Calculated properties

LuRu2Si2 (I4/mmm), on the lattice of LaRu2Si2 by PBE → N(E) within ~0.2 eV of EF 0.521 states/eV per atom
Ag (Im-3m) by WC (remark: doubtful) → N(E) within ~0.2 eV of EF 0.283 states/eV per atom